{"formula": "PdSnSe2", "sg": "Pmn21", "case": "(010) surface", "xc": "RPBE", "E_vac − EF [eV]": 4.93}